Computed values

compound & symmetry & theory & remark & E$_f$ [eV per atom] \\
\hline
TaAlCo3Ni & R3m & RPA@PBEsol & doubtful: it includes the strain energy of another functional's geometry & -0.19 \\